Calculated properties

## rhombohedral Hg2GeBi4 in R3m
r2SCAN+rVV10 results
density ρ: 9.83 g/cc
decomposition energy ΔE_d (compound minus competing phases): 72 meV per atom
cohesive energy (E_coh): 2.18 eV atom⁻¹
DOS(E_F): 0.25 per eV per atom

## tetragonal NiCrF7 in I4/m
r2SCAN+U+rVV10 results
density ρ: 3.89 g/cc
DOS(E_F): 0.268 per eV per atom

## orthorhombic MnFe3In3GaO12 in Cmcm
r2SCAN+U results
density ρ: 5.99 g/cc
decomposition energy ΔE_d (compound minus competing phases): 36 meV per atom

## LaNbO in P4/nmm
r2SCAN results
density ρ: 7.84 g/cc
decomposition energy ΔE_d (compound minus competing phases): 69 meV per atom
cohesive energy (E_coh): 6.38 eV atom⁻¹
DOS(E_F): 0.76 per eV per atom